First-principles data

TiGeO4 in Cmmm, (010) face, thickness t = 9.6 Å | PW91 (remark: doubtful: it includes the strain energy of another functional's geometry) | surface formation energy: 1.02 J/m^2
common salt (NaCl), (110) face, thickness t = 11.9 Å | LDA (remark: doubtful: it includes the strain energy of another functional's geometry) | surface formation energy: 0.44 J/m^2 [measured: NaCl (Fm-3m): surface energy = 0.3 J/m² (single crystal)]
orthorhombic palladium monogermanide, (001) face, thickness t = 12.4 Å | PET-OMat-S (machine-learned potential) | surface formation energy: 1.00 J/m^2
PbSnSSe in R3m, (11-20) face, thickness t = 6.4 Å | r2SCAN (remark: doubtful: it includes the strain energy of another functional's geometry) | surface formation energy: 0.41 J/m^2
Cu3Al2 in C2/m, (001) surface, 10.3 Å film | r2SCAN (remark: doubtful: it includes the strain energy of another functional's geometry) | surface formation energy: 1.55 J/m^2
cotunnite (lead dichloride), (010) face, thickness t = 6.7 Å | PBEsol | surface formation energy: 0.18 J/m^2
TiCuAl in P3m1, (11-20) face, thickness t = 5.6 Å | rev-vdW-DF2 (remark: doubtful: it includes the strain energy of another functional's geometry) | surface formation energy: 1.57 J/m^2
hexagonal nickel monoselenide, (10-10) face, thickness t = 15.8 Å | BLYP | surface formation energy: 0.34 J/m^2
CrNiTe2 in P-3m1, (11-20) surface, 8.0 Å film | PBEsol (remark: doubtful: it includes the strain energy of another functional's geometry) | surface formation energy: 0.64 J/m^2
alpha-calcium metal, (110) face, thickness t = 5.8 Å | PBEsol | surface formation energy: 0.59 J/m^2
Zr2Ir in I4/mcm, (101) surface, 4.3 Å film | LDA (remark: doubtful: it includes the strain energy of another functional's geometry) | surface formation energy: 1.99 J/m^2
ε-indium sulphide, (0001) face, thickness t = 11.9 Å | PET-OMAD-S (machine-learned potential) | surface formation energy: 0.16 J/m^2